Calculated properties

RPBE predicts that the (010) surface of Pa2Ni6Ir2P (Amm2) has a barrier to splitting gaseous N2 in RPBE of 0.16 eV, a barrier to splitting adsorbed N2 in RPBE of 0.91 eV, a transition-state energy for splitting N2 in RPBE of 0.16 eV, an adsorption energy of whole N2 in RPBE of -0.74 eV and an energy of N2's fragments side by side in RPBE of -0.89 eV.
RPBE gives the (110) surface of LaRhSi (P213) (remark: on (110), nearest to Rh and Si) a barrier to splitting gaseous N2 in RPBE of 0.41 eV, a barrier to splitting adsorbed N2 in RPBE of 0.84 eV, a transition-state energy for splitting N2 in RPBE of 0.41 eV and an energy of N2's fragments side by side in RPBE of -0.76 eV.